First-principles data

At the r2SCAN level, SrMg6Ga2 [P4/mmm, no. 123] shows a G of 26.1 GPa, an E of 64.9 GPa, a Poisson's ratio of 0.24, a ρ of 2.93 g/cc, a modulus of hydrostatic compression of 42.0 GPa and a universal anisotropy index (5G_V/GR + KV/KR − 6) of 1.2.